Calculated properties

We ran r²SCAN on Mg1 Mo1 Sn4 (space group I4/mcm, no. 140) (remark: metallic, and in good metals electrons carry most of the heat) and found that its ratio of bulk modulus to shear modulus is 1.86, its P-wave velocity V_P is 4.17 km s⁻¹, its transverse wave speed c_T is 2.34 km s⁻¹, its average sound velocity is 2.60 km s⁻¹, its θ_D is 273 K and its minimal lattice thermal conductivity (k_min) is 0.61 W/mK.
We ran r²SCAN on orthorhombic lanthanum rhodate and found that its ratio of bulk modulus to shear modulus is 3.01, its P-wave velocity V_P is 5.99 km s⁻¹, its transverse wave speed c_T is 2.87 km s⁻¹, its average sound velocity is 3.23 km s⁻¹, its θ_D is 414 K and its minimal lattice thermal conductivity (k_min) is 1.2 W/mK.
We ran r²SCAN on Ga1 Nb6 Pd1 (space group Pm-3, no. 200) (remark: metallic, and in good metals electrons carry most of the heat) and found that its ratio of bulk modulus to shear modulus is 2.55, its P-wave velocity V_P is 5.63 km s⁻¹, its transverse wave speed c_T is 2.86 km s⁻¹, its average sound velocity is 3.20 km s⁻¹, its θ_D is 369 K and its minimal lattice thermal conductivity (k_min) is 0.95 W/mK.
When Mg1 Mn4 Nb1 (space group F-43m, no. 216) is calculated with r²SCAN (remark: metallic, and in good metals electrons carry most of the heat), the ratio of bulk modulus to shear modulus is 0.85, the P-wave velocity V_P is 5.00 km s⁻¹, the transverse wave speed c_T is 3.38 km s⁻¹, the average sound velocity is 3.69 km s⁻¹, the θ_D is 450 K and the minimal lattice thermal conductivity (k_min) is 1.1 W/mK.